Computed values

[r²SCAN] RbCdAs3O6 [Ama2]: enthalpy of formation = -1.39 eV per atom
[r²SCAN] orthorhombic LuMgNiAl3 [Cmcm]: enthalpy of formation = -0.49 eV per atom
[r²SCAN] NbSiS4 [P-3m1]: enthalpy of formation = -0.89 eV per atom
[r²SCAN] cubic MgAuBi [F-43m]: enthalpy of formation = -0.35 eV per atom